{"formula": "pristine (1̄11) facet of m-HfO₂", "case": "F atom (bonded to Xe) of intact adsorbed XeF2, adsorbed at an areal density of 0.76/nm²", "xc": "PBEsol ΔSCF on r2SCAN+rVV10 geometries", "remark": "its lab check passed, but had no case like this; at best metastable, as a reacted form is lower; less sure, as electrons probably drifted into a level that the hole pulls down", "F 1s BE (vs. E_vac of the adsorbate-free surface, one-point calibration to experiment) [eV]": 690.51}